Calculated properties

AcSbSe3 (space group P21/c) by r2SCANh → net spin moment 0.00 μ_B/atom
Y2CTe (space group Fd-3m) by r2SCAN → volume per atom 22.5 Å³ per atom
Sc18CO6N11 (space group Pmm2) by r2SCAN, from the optical spectrum → free-carrier plasma frequency ωp 4.58 eV
(211) PdSi64 surface (space group P-43m) by r2SCAN (remark: may be polar) → surface energy σ 1.53 J/m^2
MgAuGa (space group P4/nmm) by r2SCAN → calculated bandgap energy 0.00 eV
Li2Mg12ScAlO16 (space group P4/mmm) by r2SCAN+rVV10 → compression modulus 162 GPa
RbBiO3 (space group Pm-3m) by r2SCAN+rVV10 → net spin moment 0.00 μ_B/atom
Li2Ra2(SO4)3 (space group P2_13) by HSE06 → ΔHf -2.10 eV atom⁻¹
ordered Ta0.5Nb0.5Mo (space group Fm-3m), spin-orbit: if heavy by Ziman's formula (on r2SCAN's electron-phonon coupling, with PBEsol's spin-orbit correction) → d ln ρe-ph/dT at room temperature (r2SCAN, SOC-corrected where applicable) 0.374 % per K
NbW2B3 (space group Cmcm) by r2SCAN+D4 → elastic shear modulus 215 GPa, Young's modulus 532 GPa
MgCo2O4 (space group P2/m) by r2SCAN → lattice thermal conductivity along the most conductive direction at room temperature (BTE, r2SCAN) 46.86 W/mK, phonon thermal conductivity divided by linear expansion coefficient at room temperature from r2SCAN 4.31 MW/m
CuGe2O5 (space group Pmma), temperature: 300 by r2SCAN+rVV10 (remark: without scattering by spins) → lattice thermal conductivity along the most conductive direction at room temperature (BTE, r2SCAN) 27.94 W/mK, r2SCAN-BTE orientationally averaged lattice thermal conductivity at room temperature in the isotopically pure limit 12.13 W/mK, phononic thermal conductivity κph parallel to the crystallographic a axis at room temperature from the BTE at the r2SCAN level 4.79 W/mK, κ_lat,b (300 K, BTE, r2SCAN) 27.94 W/mK, κph ∥ c (300 K, BTE, r2SCAN) 2.99 W/mK
TaNb5C6 (space group C2/m) by r2SCAN → imaginary part of the interband dielectric function averaged over 800–2500 nm 16.7, mean absorption cross section per unit volume of a small sphere in water at wavelengths from 700 to 1350 nm 5.8 μm² per μm³, mean absorption cross section per unit volume of a small sphere in water at wavelengths from 400 to 700 nm 21.0 μm² per μm³
InMoO4 (space group Cmmm) by r2SCAN+U → phonon mean free path at 50% cumulative lattice thermal conductivity at room temperature (BTE, r2SCAN+U) 20.4 nm, four-phonon scattering fraction for heat-carrying modes at room temperature from the Boltzmann transport equation with r2SCAN+U 9.1 %
(331) Tl2Ni2O7 surface (space group Fd-3m), spin polarization neglected by r2SCAN+U (remark: may be polar) → surface energy σ 1.29 J/m^2
Sb2Se3 (space group P-3m1) by HSE06 → calculated bandgap energy 0.43 eV [observed: Sb2Se3 (orthorhombic, Pnma): band gap = 1.2 eV]
BiScAlTe3 (space group R-3m) by r2SCAN+D4 → calculated bandgap energy 0.58 eV
ordered W0.5Mo0.5S2 (space group P-6m2), carriers: holes by PBEsol, with HSE06's band energies → acoustic scattering fraction of the p-type resistivity ρac/ρ (nearest 5%) 80 %, HSE06 valence-band density-of-states mass 0.60 m_e
HgAl2SiSb4 (space group I-42m), temperature: 600, bands: hse06, carriers: electrons, doping: 19 by r2SCAN's bands fitted to HSE06's (with spin-orbit coupling) → electronic band gap used (HSE06 hybrid functional, spin-orbit effects included) 0.92 eV
Hg2AuAlTe4 (space group I-42m) by r2SCAN+rVV10 → volume per atom 32.1 Å³ per atom
BaAg2Te2 (space group Pnma), (110) surface by r2SCAN+rVV10 → surface energy σ 0.59 J/m^2
ZnSc9N10 (space group R3m), (10-17) surface by r2SCAN → surface energy σ 2.46 J/m^2
PrCr2Si2C (space group P4/mmm), (102) surface by PBEsol → vacuum work function 4.01 eV
K3NaCa(CN2)3 (space group R-3m), temperature: 300 by HSE06 → c-axis lattice thermal conductivity at room temperature from the Boltzmann transport equation with HSE06 1.28 W/mK
Sr2ZrTi(BO3)4 (space group R-3) by r2SCAN → density 3.88 g/cm^3, energy relative to competing phases 13 meV/atom, cohesive energy Ec 6.75 eV atom⁻¹
Li2BeGeS4 (space group I-42m) by r2SCAN → ΔHf -1.05 eV atom⁻¹
ordered Sn0.75Ge0.25O2 (space group Immm) by r2SCAN → ΔHf -1.82 eV atom⁻¹
Zn2Pt2SnO8 (space group P4_32_12) by r2SCAN → lattice thermal conductivity along the most conductive direction at room temperature (BTE, r2SCAN) 12.35 W/mK
K4Ag2InAlAs4 (space group I222), temperature: 300 by Boltzmann equation in r2SCAN+rVV10 → r2SCAN BTE mode-averaged phonon linewidth normalized by frequency at room temperature 8.30 %
Y4Si3H4Br4F10 (space group P-1) by r2SCAN → ΔHf -2.67 eV atom⁻¹
ilmenite-type NiMnO3 (space group R-3) by r2SCAN+U → energy relative to competing phases -43 meV/atom
MgIn2Se4 (space group R-3m) by HSE06+D3 → net spin moment 0.00 μ_B/atom